DFT results

1. orthorhombic CsMgH3: r²SCAN mass density 3.07 g/cc, energy above the lowest-energy combination of other phases -4 meV per atom, atomization energy per atom 2.22 eV atom⁻¹
2. ZrFeH4 (Cmc21): r²SCAN mass density 5.78 g/cc, energy above the lowest-energy combination of other phases 37 meV per atom, atomization energy per atom 3.56 eV atom⁻¹, total density of states (TDOS) at E_F 0.18 per eV per atom
3. hexagonal GdTaN2 (P6_3/mmc): PBE mass density 12.21 g/cc, atomization energy per atom 6.96 eV atom⁻¹, total density of states (TDOS) at E_F 0.05 per eV per atom
4. orthorhombic CuSi2N3 (Cmc2_1): r²SCAN mass density 4.52 g/cc, energy above the lowest-energy combination of other phases 136 meV per atom, atomization energy per atom 5.46 eV atom⁻¹